Simulation summary

Cs2H2S (No. 15)
functional: GGA-PBEsol
remark: without LO-TO splitting
highest phonon wavenumber at q = 0 (without LO–TO splitting): 4043 cm^-1

Y6InSnC2 (Fm-3m), on the lattice of Y6SnGeC2
functional: HSE06
remark: without LO-TO splitting
highest phonon wavenumber at q = 0 (without LO–TO splitting): 513 cm^-1

Li4PbSb2 (No. 166)
functional: HSE06
remark: without LO-TO splitting
highest phonon wavenumber at q = 0 (without LO–TO splitting): 358 cm^-1

ordered GeS0.5Se1.5 (No. 6)
functional: rVV10
remark: without LO-TO splitting
highest phonon wavenumber at q = 0 (without LO–TO splitting): 294 cm^-1

Rh5Sn3 (No. 65)
functional: PET-OMat-S (machine-learned potential)
remark: without LO-TO splitting
highest phonon wavenumber at q = 0 (without LO–TO splitting): 237 cm^-1

In3P2As (No. 115)
functional: PET-OMat-S (machine-learned potential)
remark: without LO-TO splitting
highest phonon wavenumber at q = 0 (without LO–TO splitting): 307 cm^-1

InAlCl6 (C2), +0.5% biaxial strain in the (001) plane
functional: r2SCAN+D3(BJ)
remark: without LO-TO splitting
highest phonon wavenumber at q = 0 (without LO–TO splitting): 371 cm^-1

BaPdCuGa (No. 160)
functional: r²SCAN
remark: without LO-TO splitting
highest phonon wavenumber at q = 0 (without LO–TO splitting): 202 cm^-1